DFT-HSE06 gives Y substituting for W in triclinic CuWO4 in P-1 (1 in 4) (remark: not the ground state) a calculated gap between filled and empty levels of 1.685 eV, a net spin moment of the cell of 3 μB and a largest spin moment on one atom of 1.070 μB. vdW-DF-cx gives rhombohedral Po2Bi2Se in R-3m, no. 166 (remark: doubtful: the k-points may have missed a band edge, or a crossing of bands) a calculated gap between filled and empty levels of 0.075 eV. DD-r2SCANH predicts that a S-on-I substitution (S_I) in monoclinic MgH4O2I2 in C2/m, no. 12 (1 of 6 replaced) has a calculated gap between filled and empty levels of 3.708 eV, a net spin moment of the cell of 1 μB and a largest spin moment on one atom of 0.539 μB. DSH gives a C-on-N substitution (C_N) in monoclinic ZnN2F2 in C2/m, no. 12 (1 of 14 replaced) a calculated gap between filled and empty levels of 5.696 eV, a net spin moment of the cell of 1 μB and a largest spin moment on one atom of 0.192 μB.